Calculated properties

Zr2GeN (P63/mmc); the RPA on formation and cohesion (on r2SCAN's orbitals); RPA cohesive energy 6.37 eV atom⁻¹
BaPd(NO2)4·H2O (P21/c); r²SCAN; B_0 29 GPa
maximum microcline (KAlSi3O8); r²SCAN; ΔH_f -3.05 eV atom⁻¹ [experiment: formation enthalpy = -3957 kJ/mol, or -3.1546 eV/atom (microcline, 298 K)]
Cu2MgSnTe4 (I-42m); the study of doping limits (r2SCAN+rVV10, against HSE06's band edges); depth of the n-type pinning level below the bottom of the conduction band 0.50 eV; Fermi-level limit for hole doping, measured upward from the top of the valence band -0.02 eV
Tb3Au3Ga8 (Immm); r²SCAN; density 10.31 g cm⁻³; energy above the convex hull of competing phases 39 meV per atom; electronic density of states at the Fermi level N(E_F) 0.23 per eV per atom
LiGeTaO5 (P21/c); HSE06; computed band-gap energy 5.56 eV
K4BaNb5O15 (C2/m), (100) facet; r²SCAN; ΔE_H* (r2SCAN) 0.23 eV
LiLuCl4 (P2/c); HSE06; computed band-gap energy 6.31 eV
Mg5Au4Zn4 (I4/m); r²SCAN; cell volume per atom 17.8 Å3/atom
CsCu3S2 (P-3m1); DD-r2SCANH with spin-orbit coupling; bandgap difference (lowest direct − fundamental, DD-r2SCANH) 0.24 eV
NiAs-type scandium monotelluride, (10-10) facet; PBEsol; work function 3.75 eV
iridium oxide (P42/mnm), (100) facet; r²SCAN; surface formation energy 2.39 J m⁻²